Computed values

With ωB97X-D3(BJ), we obtain for gaseous CO2⁻ (doublet, anion of: carbon dioxide) (remark: the ion is at best metastable) a C(center)–O(ligand) distance of 1.230 Å and a θ_O-C-O of 137 °.
Calculations on an O vacancy with added 2 H near the interface of HfO2/SiO2 on Si0.75Ge0.25(001) strained to Si (in amorphous SiO$_{2}$, 0.1 Å from interface 1, where SiO$_{2}$ meets the top (001) surface of Si$_{0.75}$Ge$_{0.25}$) with HISS (remark: one site in one model; one charge is only metastable; the passivant doesn't stay bonded at the defect; the same calculation in HSE06 missed its lab check) yield an ε(+1/0) − E$_{VBM}$, Si$_{0.75}$Ge$_{0.25}$ of -2.35 eV.
Calculations on an O atom (bonded to 1 In and 2 Ga; 3.53 Å from the defect) at interstitial H (charge +1; as a hydroxyl; nearest metals Ga at 2.3 Å, In at 2.5 Å, Ga at 2.5 Å, Zn at 2.6 Å and Ga at 2.7 Å) in amorphous InGaZnO$_{4}$ generated with a cooling rate of 270 K/ps with r²SCAN (remark: not checked against measurements; a learned potential made the glass; without the cell's charged background, about 0.2 eV higher per unit of positive charge; with the core hole its sign may differ) yield an initial-state ΔBE(O 1s) vs. the O mean in the defect-free film of 0.08 eV and an initial-state oxygen 1s core-electron binding energy minus that of the same atom without the defect of 0.16 eV.
With r²SCAN, we obtain for an In atom (with a share of the trapped electrons; neighbours O at 2.09, 2.14, 2.24, 2.31 and 2.59 Å; nearest metal In at 2.82 Å; 3.92 Å from the defect) at interstitial H (charge -1; as a hydroxyl; nearest metals Ga at 2.4 Å, Ga at 2.5 Å, In at 2.6 Å, Ga at 2.7 Å and In at 2.9 Å) in In-Ga-Zn oxide (amorphous, 1:4:1 metal atomic ratio) (remark: not checked against measurements; a learned potential made the glass; metals trap two of the electrons, and in HSE06 such forms are almost never as stable as charge +1; includes a lasting rearrangement of the glass; without the cell's charged background, about 0.2 eV higher per unit of positive charge; with the core hole its sign may differ) an initial-state ΔBE(In 1s) vs. the In mean in the defect-free film of 0.03 eV and an initial-state indium 1s core-electron binding energy minus that of the same atom without the defect of 0.09 eV.